Zr2Rh2AsP (space group P-4m2)
functional: SevenNet-0 (machine-learned potential)
shear modulus (Hill average): 11.40 GPa
Young's modulus (Hill average): 33.33 GPa
elastic constant C11: 164.0 GPa
elastic constant C12: 134.2 GPa
elastic constant C13: 135.1 GPa
elastic constant C33: 168.9 GPa

Ti3Si3Mo2Ru4 (space group I4/mmm)
functional: SevenNet-0 (machine-learned potential)
shear modulus (Hill average): 51.44 GPa
Young's modulus (Hill average): 143.4 GPa
highest zone-centre vibration of the computed cell: 316.0 cm⁻¹
energy of mixing from Ti3MoRu2 and Si3MoRu2 in the P4/mmm structure: -126.6 meV/atom
Poisson's ratio (Hill average): 0.394
longitudinal speed of sound in a polycrystal: 6.002 km/s

O4 Sb1 Sc1 (space group P2/c, monoclinic)
functional: PBEsol
shear modulus (Hill average): 83.05 GPa
Young's modulus (Hill average): 214.5 GPa
Poisson's ratio (Hill average): 0.292
longitudinal speed of sound in a polycrystal: 7.175 km/s
transverse speed of sound in a polycrystal: 3.892 km/s

Mg1 O2 Rb2 (space group Ibam, orthorhombic)
functional: BEEF-vdW
shear modulus (Hill average): 11.13 GPa
Young's modulus (Hill average): 29.88 GPa
Poisson's ratio (Hill average): 0.342
longitudinal speed of sound in a polycrystal: 3.541 km/s
transverse speed of sound in a polycrystal: 1.735 km/s